DFT results

formula & space group & theory & electron effective mass [m0] \\
\hline
Pb2ZnS2Se & Cm & LDA & 0.20 \\